alpha-arsenic telluride, (1 0 0) slab, terminated by Te over As, from the bulk band edges; HSE06 hybrid DFT; electron affinity: 4.2 eV
Ag2GaBSe4 (space group I-4), (1 0 1) slab, terminated by Ag over Se and Ag, from the bulk band edges; HSE06 hybrid DFT; electron affinity: 3.6 eV
orthorhombic perovskite strontium hafnate (space group Pnma), (0 0 1) slab, terminated by 2 O over O, from the bulk band edges; r2SCAN meta-GGA; electron affinity: 1.6 eV
barium indium aluminum oxide Ba2InAlO5 (space group P63/mmc), (10-10) slab, terminated by half a layer of O over Ba3In2O2, 4 O and Ba2Al4O4, from the bulk band edges; HSE06 hybrid DFT; electron affinity: 2.6 eV
AgIn3As2S2 (space group P-4m2), (112) surface, ending in S (out of AsS) over In, As (out of AsS) and AgIn, from the bulk band edges; r2SCAN+rVV10; electron affinity: 5.5 eV
Ca2FeO3Cl (space group P4/nmm), (102) surface, ending in half a plane of Cl over O, Fe, Ca, O, O, Cl, Ca, Ca, half a plane of Cl and O, from the bulk band edges; HSE06 hybrid DFT; electron affinity: 2.7 eV
CuIn3P2S2 (space group P-4m2), (001) surface, ending in half a plane of Cu over S, from the bulk band edges; HSE06 hybrid DFT; electron affinity: 4.7 eV
Mg2C3 (space group Pnnm), (011) surface, ending in Mg over C, from the bulk band edges; HSE06 hybrid DFT; electron affinity: 1.4 eV
LiAlSi (space group F-43m), (100) surface, ending in half a plane of LiAl over Si, from the bulk band edges; r2SCAN meta-GGA; electron affinity: 3.3 eV
orthorhombic cesium lead bromide, (0 0 1) slab, terminated by Br over Cs, from the bulk band edges; r2SCAN+rVV10; electron affinity: 2.9 eV
double perovskite Ca2NiWO6, (0 1 0) slab, terminated by O over O, from the bulk band edges; HSE06 hybrid DFT; electron affinity: 3.2 eV
double perovskite Ba2TmNbO6, (1 1 1) slab, terminated by half a layer of Tm over BaO3, from the bulk band edges; r2SCAN meta-GGA (remark: 4f levels left out); electron affinity: -0.3 eV
LaSiAs3 (space group Pna21), (1 1 0) slab, terminated by La over LaAs, from the bulk band edges; r2SCAN meta-GGA; electron affinity: 4.1 eV
Ba(NO3)Cl (space group Pnma), (1 0 1) slab, terminated by 3 O over Ba, from the bulk band edges; r2SCAN meta-GGA; electron affinity: 3.2 eV
Al5O3N3 (space group Pmm2), (0 1 0) slab, terminated by AlN over O, from the bulk band edges; HSE06 hybrid DFT; electron affinity: 1.4 eV
La4MnOS6 (space group P63mc), (10-10) slab, terminated by half a layer of Mn over S, from the bulk band edges; r2SCAN meta-GGA; electron affinity: 3.4 eV